Simulation summary

| crystal | symmetry | system | method | computed E_gap [eV] |
|---|---|---|---|---|
| Ga6Te3SeS2 | Cm | - | HSE12s | 1.80 |
| TaRhNiZn | I-4m2 | - | HISS | 0.00 |
| CrMnAl2 | P4mm | - | HSE | 0.00 |
| Ba2CaS3(001) surface | Immm, no. 71 | thickness t = 13.0 Å | r²SCAN | 2.53 |